Simulation summary

r2SCAN on HSE06 geometries run on wurtzite GaN (space group P63mc), Be on Ga's site next to Mn on Ga's site, charge -1, spin 2, about Cs symmetry, nucleus: Ga with 4 N at 1.92 to 1.96 Å, 3.23 Å from the atom with the most spin, mean of 2 alike (remark: the isotropic part lacks core polarization; in a test radical the isotropic part was over 25% off the all-electron value) finished: Fermi contact term for ⁶⁹Ga = 11.5 MHz, axial hyperfine coupling constant b of ⁶⁹Ga (with A∥ = a + 2b) = 0.67 MHz
DD-PBE0 on HSE06 geometries run on beta-gallia (space group C2/m), iron on the gallium site (FeGa), charge -1, spin 2, on the Ga site with 6 O at a mean 2.00 Å, about Cs symmetry, nucleus: Ga with 4 O at 1.81 to 1.87 Å, 3.34 Å from the atom with the most spin, mean of 2 alike (remark: the isotropic part lacks core polarization) finished: Fermi contact term for ⁶⁹Ga = 8.74 MHz, axial hyperfine coupling constant b of ⁶⁹Ga (with A∥ = a + 2b) = 0.60 MHz
r2SCAN on HSE06 geometries run on zinc-blende GaP (space group F-43m), N on P's site next to O on P's site, charge 0, spin 1/2, about Cs symmetry, nucleus: Ga with 1 N at 2.02 Å and 3 P at 2.38 to 2.40 Å, 3.35 Å from the atom with the most spin (remark: the isotropic part lacks core polarization; in a test radical the isotropic part was over 25% off the all-electron value) finished: Fermi contact term for ⁶⁹Ga = 102 MHz, axial hyperfine coupling constant b of ⁶⁹Ga (with A∥ = a + 2b) = 4.95 MHz